Computed values

L21 SnCo2Mn, uniaxial ε_[110] = +3%, ε_⊥ = 0
functional: DFT-PBEsol
DOS within ~0.2 eV of E_F: 0.351 states/eV per atom
average Fermi velocity: 5.130 10⁵ m/s
spin polarization near the Fermi level: 75.21 %
maximum local spin moment: 3.170 Bohr magnetons
E_MCA (positive: easy axis, negative: easy plane): 0.010 meV per atom
magnetocrystalline anisotropy constant K (K > 0 for an easy axis): 0.117 MJ/m³
observed: unstrained SnCo2Mn (L2_1, Fm-3m): ordered moment 4 μB (for Mn)

tetragonal TiCaO3 perovskite, uniaxial ε_[110] = +1.5%, ε_⊥ = 0
functional: r²SCAN+D3(BJ)
calculated minimum direct band gap: 2.718 eV
observed: unstrained TiCaO3 (orthorhombic perovskite, Pnma): smallest direct gap 3.5 eV (Gamma-Gamma, approximate)

Ge3Si3N8 (space group No. 146)
functional: DFT-PBEsol
remark: doubtful
harmonic average of the effective mass of holes over crystal directions: 1.435 m_e

RhIrMo6 (space group No. 200)
functional: DFT-r2SCAN
atomic volume: 15 Å³/atom

Hf2MoGe2 (space group P4/mbm)
functional: DFT-HSE06
calculated electronic band gap: 0.0 eV

TiWCa2O6 (space group No. 12)
functional: DFT-PBEsol
DOS within ~0.2 eV of E_F: 0.337 states/eV per atom
Hill shear modulus: 80.90 GPa
modulus of elasticity (Hill average): 212.4 GPa
Poisson's ratio from the Hill-averaged bulk and shear moduli: 0.312
speed of sound (longitudinal, polycrystalline): 7.088 km/s
transverse elastic wave velocity in the polycrystal: 3.702 km/s

Zr3Hf3N2 (space group No. 155), at p = 3 GPa
functional: DFT-r2SCAN
ΔV/V_0: -1.900 %

Al9NiRu2Ta4 (space group No. 99)
functional: DFT-PBEsol
remark: without LO-TO splitting
ω_max(Γ): 383 cm-1